{"formula": "Si₀.₅Ge₀.₅(100)-p(2×2) (bare surface, buckled dimers)", "case": "reaction SiH3Me → SiH2Me* + H* (SiH3Me = methylsilane), 1.22 nm² periodic slab model", "xc": "optB88-vdW//r2SCAN+rVV10", "remark": "r2SCAN+rVV10 missed its lab check on barriers; a lower path may exist; one random arrangement of the alloy", "activation barrier (from the adsorbed state) [eV]": 0.50, "transition-state energy (relative to the separated reactants) [eV]": -0.06}
{"formula": "Si(100)-(2×1):H with one H on each dimer atom", "case": "etch step (*Si)2(*SiH)SiH + HF(g) → (*Si)2(*SiH)SiF + H2(g) (HF replacing H), in-plane supercell area: 1.18 nm2", "xc": "HSE06-D3(BJ)//r2SCAN+rVV10", "remark": "r2SCAN+rVV10 missed its lab check on barriers", "activation barrier (from the adsorbed state) [eV]": 1.45, "transition-state energy (relative to the separated reactants) [eV]": 1.26, "reverse barrier (from the adsorbed products) [eV]": 2.17, "overall barrier (largest rise from any state to a later one, desorption included) [eV]": 1.45}
{"formula": "otherwise clean Si0.75Ge0.25(001)-2×1", "case": "reaction H* + H* → H2(g) (recombinative desorption) at the two atoms of one dimer (Si-H and Si-H), 2.41 nm² cell", "xc": "rev-vdW-DF2//r2SCAN+rVV10", "remark": "r2SCAN+rVV10 missed its lab check on barriers; one random arrangement of the alloy", "activation barrier [eV]": 2.29, "reverse barrier (from the adsorbed products) [eV]": 0.60}
{"formula": "clean Ge(001) 2×1", "case": "reaction GeH2(g) → GeH2* (addition to dangling bonds; the Ge atom bridges the two sites) at neighbouring atoms of two dimers in one row (bare Ge and bare Ge), 2.56 nm² simulation cell", "xc": "r2SCAN+rVV10", "remark": "this method missed its lab check on barriers; no saddle was found", "activation barrier (from the start of the path) [eV]": 0.00}
{"formula": "amorphous SiO₂ surface bearing 4.1 OH groups per nm²", "case": "reaction O-H* + BuCHCH2 → O-(BuCHCH2·H)* (BuCHCH2 = 1-hexene), 1.45 nm² periodic slab model", "xc": "optB88-vdW//r2SCAN+rVV10", "remark": "r2SCAN+rVV10 missed its lab check on barriers; a higher saddle may lie on the way; an unconfirmed saddle; one patch of a glass that a learned potential made; the slab has a lower form", "activation barrier (from the adsorbed state) [eV]": 1.48, "transition-state energy (relative to the separated reactants) [eV]": 0.51}
{"formula": "clean m-HfO₂(001)", "case": "etch step Br2(g) → Br (on 1 Hf and 1 O) + Br (on 2 Hf) (Br2 breaking its Br-Br bond), in-plane supercell area: 1.06 nm2", "xc": "rev-vdW-DF2//r2SCAN+rVV10", "remark": "not checked against measurements; a higher saddle may lie on the way; the saddle covers only a later part of the step; the surface is metastable, as it has a lower form", "activation barrier (from the adsorbed state) [eV]": 0.59, "transition-state energy (relative to the separated reactants) [eV]": -0.75}
{"formula": "fluorinated rutile SnO2(110), with 4.7 terminal F and 4.7 bridging F per nm²", "case": "etch step *SnF + *O + HF(g) + H2O(g) → *SnF-F + *O-H + H2O(g) (HF splitting its H-F bond over SnF and O, with H2O as the proton's relay), 1.29 nm² cell", "xc": "HSE06-D3(BJ)//r2SCAN+rVV10", "remark": "not checked against measurements; a barrierless path may exist; a higher saddle may lie on the way; sensitive to the slab's thickness; the products lie above the transition state; the saddle covers only a later part of the step", "activation barrier (from the start of the path) [eV]": 0.21, "transition-state energy (relative to the separated reactants) [eV]": -0.86}
{"formula": "W(110)-(2×1)-O (0.5 ML, threefold hollow sites)", "case": "reaction Hf(NEtMe)4 → Hf(NEtMe)3* + NEtMe* (Hf(NEtMe)4 = tetrakis(ethylmethylamido)hafnium), 1.13 nm² periodic slab model", "xc": "r2SCAN+rVV10", "remark": "this method missed its lab check on barriers; crowded by its periodic images", "activation barrier (from the adsorbed state) [eV]": 0.12, "transition-state energy (relative to the separated reactants) [eV]": -2.61}
{"formula": "Mo(110) whose terrace holds 0.9 Cl atoms per nm²", "case": "etch step *MoO2 + *Cl → MoO2Cl(g) (the Mo is an adatom, and takes Cl from the terrace), in-plane supercell area: 1.12 nm2", "xc": "RPBE//r2SCAN+rVV10", "remark": "not checked against measurements; no saddle was found; the open-shell product is less sure", "activation barrier [eV]": 4.17}
{"formula": "OH- and NH-terminated β-Si₃N₄(0001) (6.0 OH/nm², 6.0 NH/nm²)", "case": "reaction O-H* + Ru(EtCp)(dmpd) → O-Ru(dmpd)* + EtCpH (Ru(EtCp)(dmpd) = (2,4-dimethylpentadienyl)(ethylcyclopentadienyl)ruthenium), 1.50 nm² periodic slab model", "xc": "optB88-vdW//r2SCAN+rVV10", "remark": "r2SCAN+rVV10 missed its lab check on barriers; the slab has a lower form", "activation barrier (from the adsorbed state) [eV]": 1.52, "transition-state energy (relative to the separated reactants) [eV]": 0.38}
{"formula": "amorphous TiO₂ surface bearing 4.1 OH groups per nm²", "case": "reaction C3H9OSi* + H2O → C3H10OSi + OH* at a full inhibitor layer of (dimethylamino)trimethylsilane (bound by SiMe3(NMe2) + H* → SiC3H9* + C2H7N; 3.4 per nm²), 1.46 nm² periodic slab model", "xc": "HSE06-D3(BJ)//r2SCAN+rVV10", "remark": "r2SCAN+rVV10 missed its lab check on layers' densities and losses; one patch of a glass that a learned potential made", "activation barrier (from the adsorbed state) [eV]": 0.86, "transition-state energy (relative to the separated reactants) [eV]": 0.47, "reaction energy (from the separated reactants to the adsorbed products) [eV]": 0.37, "reaction energy (from the separated reactants to the separated products) [eV]": 0.81, "desorption energy of the gaseous product [eV]": 0.44}
{"formula": "amorphous Al2O3 with 7.2 OH per nm²", "case": "reaction O-H* + WCl5 → O-WCl4* + HCl, 1.11 nm² cell", "xc": "r2SCAN+rVV10", "remark": "this method missed its lab check on barriers; a lower path may exist; includes a surface proton's move; one patch of a glass that a learned potential made; the adsorbed molecule has a nearly broken bond; the slab has a lower form", "activation barrier (from the adsorbed state) [eV]": 0.85}
{"formula": "α-AlF₃(011̄2), six-coordinated site", "case": "ligand transfer F* + TiCl4 → Cl* + TiFCl3, which hands Cl to a top Al atom (originally bonded to 6 F), in-plane supercell area: 1.92 nm2", "xc": "RPBE//r2SCAN+rVV10", "remark": "r2SCAN+rVV10 missed its lab check on barriers; a higher saddle may lie on the way; a lower path may exist", "activation barrier (from the adsorbed state) [eV]": 0.92, "transition-state energy (relative to the separated reactants) [eV]": 1.00, "reverse barrier (from the adsorbed products) [eV]": 0.76, "overall barrier (largest rise from any state to a later one, desorption included) [eV]": 1.00}
{"formula": "clean m-WO₃(001)", "case": "etch step HF(g) → F (on 1 W) + H (on 1 O) (HF splitting its H-F bond, starting over W and O), in-plane supercell area: 1.08 nm2", "xc": "r2SCAN+rVV10", "remark": "not checked against measurements", "activation barrier (from the adsorbed state) [eV]": 0.61, "transition-state energy (relative to the separated reactants) [eV]": -0.24, "reverse barrier [eV]": 0.32}